- silicon (Si), substitutional I impurity (ISi), charge +2, 1 unpaired electron: DFT (PBEsol) (remark: from a small supercell, whose images affect the defect strongly) shortest I–Si distance around I (×3) 2.77 angstrom, spring constant along the I–Si axis for each of the 3 nearest Si atoms 1.1 eV/Å², I–Si distance (4th nearest Si atom) 2.80 angstrom, I–Si stretching force constant for the 4th nearest Si atom 1.6 eV/Å²